Crystal, Case, Theory, Remark, O 1s XPS binding energy shift (initial-state approximation) referenced to the mean of all O sites in the defect-free film [eV], "Initial-state contribution to the O 1s binding energy shift, referenced to the same atom with no defect present [eV]"
non-crystalline InGaZnO4 formed by cooling at 270 kelvin per picosecond, "O atom (bonded to 1 In, 1 Ga and 1 Zn; 2.62 Å from the defect) at an O vacancy (charge 0; the missing O was bonded to 2 In, 1 Ga and 1 Zn; nearest metals Ga at 1.6 Å, In at 1.9 Å, Zn at 2.0 Å, In at 2.3 Å and In at 3.6 Å)", r²SCAN, not checked against measurements; a learned potential made the glass; with the core hole its sign may differ, 0.23, 0.32